formula  symmetry  case  functional  result
Y6N5  #12  -  r2SCAN  crystal elongation from the Wulff construction 1.01; Wulff shape flatness 1; Wulff area fraction of the main facet family 66 %; Wulff-averaged surface energy 1.10 J/m²; nanoparticle formation energy (size 5 nm) -1.606 eV atom⁻¹; ECS sphericity 0.81
CrNbC  #129  -  r2SCAN  highest magnetic moment on any atom 1.96 Bohr magnetons; saturation magnetic polarisation Js 0.00 T; magnitude of the spin polarization at the Fermi level 0.00 %; FM stabilisation energy against the most favourable competing order -196 meV per magnetic atom
Ti3Zn4Ge3O16  #1  -  r2SCAN  E_f -2.26 eV atom⁻¹
Ni4SmSb2  #140  -  r2SCAN  mean atomic volume 16.2 Å³/atom
TiPbBa2O6  #225  -  G0W0@r²SCAN (with r²SCAN's spin-orbit coupling added)  calculated smallest direct gap from G0W0 with spin-orbit coupling 3.27 eV; calculated Eg,dir − Eg (G0W0+SOC) 0.06 eV
Al4Cu3YO12  #204  -  B3LYP  mean atomic volume 9.2 Å³/atom
TaNaTe2  #11  -  r²SCAN+rVV10  E_f -0.64 eV atom⁻¹
WMgO4  #2  -  r2SCAN  shear elastic modulus 39 GPa; Young modulus 97 GPa
WYC2 (102) surface  #62  -  r2SCAN  workfunction 3.27 eV
Cr3C14Te6  #147  -  r2SCAN  calculated band gap 0.00 eV
HgBi2O2S2  #115  neutral V_Bi, Bi-rich  r2SCAN  ΔEf 4.20 eV
GeSi6N4  #4  -  r2SCAN  mean atomic volume 14.4 Å³/atom
Fe3Ge4As3  Im-3m  -  r2SCAN  net magnetic moment μ 0.00 μ_B/atom
Zr2CO  Fd-3m  -  r2SCAN  K0 212 GPa
MgB7  #65  -  r²SCAN+rVV10  K0 179 GPa
Ga6ZnMg16PbAg8S32  #111  -  r²SCANh  calculated band gap 1.64 eV
ZrGe2  #65  -  r2SCAN  calculated density 7.12 g/cm³; decomposition energy (negative if stable) 81 meV per atom; cohesion energy 5.03 eV atom⁻¹; density of states at the Fermi energy 0.25 per eV per atom
Hf3Li2Te7  #146  -  HSE06  calculated band gap 0.64 eV
Bi4SrBa2Li4 (015) surface  #71  -  r²SCAN+rVV10  E_surf 0.69 J/m²
UPdMgO6  #149  -  r2SCAN  mean atomic volume 12.1 Å³/atom
BiY3O3  #12  -  r2SCAN  calculated density 6.59 g/cm³; decomposition energy (negative if stable) 36 meV per atom; cohesion energy 6.35 eV atom⁻¹
TiScN  #12  -  r2SCAN  mean atomic volume 14.0 Å³/atom
Ta3ZnAg3BaO12 (21-31) surface  #148  -  r2SCAN  E_surf 0.91 J/m²
AlNa3Te3  #64  -  r²SCAN+rVV10  calculated density 3.47 g/cm³; decomposition energy (negative if stable) 20 meV per atom; cohesion energy 3.03 eV atom⁻¹